Simulation summary

When triclinic InHg7S6Cl5 (P-1, triclinic) is calculated with DFT (r2SCAN), the lattice constant b is 10.659 Å, the lattice constant c is 13.910 Å, the cell angle α is 109.53 degrees, the cell angle β is 105.73 degrees and the cell angle γ is 93.06 degrees.